When NiAs-type IrSb (r2SCAN-optimized geometry) is calculated with r2SCAN + SOC (remark: the lattice has imaginary phonons at 295 K in one or more functionals), the ballistic conductance per area (across the (0001) plane) is 0.769 ×10¹⁵ S/m², the ballistic conductance per area (across the (10-10) plane) is 0.752 ×10¹⁵ S/m², the ballistic conductance per area (across the (11-20) plane) is 0.726 ×10¹⁵ S/m² and the ballistic conductance per area (across the (10-11) plane) is 0.734 ×10¹⁵ S/m².

When RhSb (space group Pnma) (r2SCAN structure, axes b < a < c) is calculated with r2SCAN meta-GGA, the ballistic conductance per area (across the (001) plane) is 0.355 ×10¹⁵ S/m², the ballistic conductance per area (across the (100) plane) is 0.325 ×10¹⁵ S/m², the ballistic conductance per area (across the (010) plane) is 0.369 ×10¹⁵ S/m², the ballistic conductance per area (across the (110) plane) is 0.369 ×10¹⁵ S/m², the ballistic conductance per area (across the (101) plane) is 0.359 ×10¹⁵ S/m² and the ballistic conductance per area (across the (011) plane) is 0.376 ×10¹⁵ S/m².

We ran TASK on Cu3Ti-type Cu3Sn (a < b setting) (remark: not checked against measurements) and found that its ballistic conductance per area (across the (111) plane) is 0.775 ×10¹⁵ S/m² and its ballistic conductance per area (mean over all planes) is 0.768 ×10¹⁵ S/m².

We ran LAK on MgGa2 (space group Pbam) (r2SCAN structure, axes c < a < b) and found that its ballistic conductance per area (across the (001) plane) is 0.523 ×10¹⁵ S/m², its ballistic conductance per area (across the (100) plane) is 0.397 ×10¹⁵ S/m², its ballistic conductance per area (across the (010) plane) is 0.272 ×10¹⁵ S/m², its ballistic conductance per area (across the (110) plane) is 0.386 ×10¹⁵ S/m², its ballistic conductance per area (across the (101) plane) is 0.504 ×10¹⁵ S/m² and its ballistic conductance per area (across the (011) plane) is 0.517 ×10¹⁵ S/m².